With r2SCAN+rVV10, we obtain for CaBiO2I in I4mm a magnetic moment per atom of 0.00 μB/atom.
With r2SCAN+rVV10, we obtain for PbSnCl2F2 in Pmn21 a calculated minimum direct band gap of 3.88 eV.
With DFT (PBEsol), we obtain for Mg3N (magnesium nitride) in P63/mmc a phonon-limited resistivity along the most conductive direction at 300 K of 9.92 uOhm cm, a ρ_max/ρ_min over crystal directions of 3.78 and a line resistivity at 8 nm linewidth and 300 K (square cross-section) of 22.1 uOhm cm.
With isotropic Eliashberg theory in PBEsol, we obtain for HgCd in P4/mmm a T_c (isotropic Migdal–Eliashberg) of 2.3 K. When HgCd (tetragonal, I4/mmm) is measured, the superconducting temperature is 2.15 K.
Calculations on TaPtTe5 in Cmcm with r2SCAN+rVV10 yield a spin polarization of the current (negative for minority spin) of 0.0 %, a root mean square Fermi velocity of 7.27 10⁵ m/s, a minimum directional plasma frequency of 0.92 eV, a ρ × λ of 40.2 10⁻¹⁶ Ω m², a best-axis ρλ product of 22.9 10⁻¹⁶ Ω m² and a resistivity–mean free path product along the least favorable axis of 293.5 10⁻¹⁶ Ω m².
Calculations on NbBr3 in P63/mcm with r2SCAN+rVV10 yield an electric field gradient V_zz at the Br site of -20.64 10²¹ V/m², a bromine quadrupole asymmetry parameter of 0.58, a nuclear quadrupole resonance frequency of ⁷⁹Br of 81.2 MHz and a C_Q(⁷⁹Br) of 154.1 MHz.
Calculations on Ta3O7F in P2/c with r2SCAN, of the electrons alone, at long wavelengths yield a birefringence of 0.381 and a real part of the refractive index of 2.240.
With r2SCAN meta-GGA, we obtain for intermetallic LiMg3In2 in P4/mmm a r2SCAN resistivity of a square wire of width 8 nm at 300 K of 13.8 uOhm cm.
Calculations on LaThBe4Si4 in P4/mmm with r2SCAN meta-GGA yield a formation energy from the elements of -0.35 eV per atom.
Calculations on AgRhS2 (silver rhodium sulfide) in P-31m with r2SCAN meta-GGA yield a formation energy from the elements of -0.43 eV per atom.
With r2SCAN+rVV10, we obtain for MoO3·H2O in Cmc21 a static dielectric constant ε_0 of 53.9.
Calculations on HgAsS3 in P-1 (gap: HSE06, wavelength: 589, thickness: 500) with r2SCAN with independent particles and HSE06's gap, where absorption reaches 1 per μm (remark: by direct transitions alone, 0.48 eV above the indirect gap) yield a photon energy at which the absorption coefficient reaches 1 μm⁻¹ of 2.78 eV.
With HSE06 hybrid DFT, we obtain for BaHSBr in P63mc a calculated minimum direct band gap of 4.95 eV.
With r2SCAN meta-GGA, we obtain for LiCa2RhH6 (lithium calcium rhodium hydride) in Fm-3m a mean atomic volume of 9.9 Å³ per atom.
Calculations on LiHCl2 in R-3m with r2SCAN meta-GGA yield a formation energy from the elements of -1.29 eV per atom.
With r2SCAN meta-GGA, we obtain for NaZnVO4 (sodium zinc vanadium oxide) in I-4 a mean atomic volume of 15.2 Å³ per atom.